optB86b-vdW predicts that Hf3Ti2C5 in C2/m has an electronic DOS in a window of about ±0.4 eV centered on the Fermi energy of 0.157 states/eV per atom.
HSE06 gives Se substituting for Te in Zr3Te in P4/mmm (1 in 8) an electronic DOS in a window of about ±0.4 eV centered on the Fermi energy of 0.628 states/eV per atom.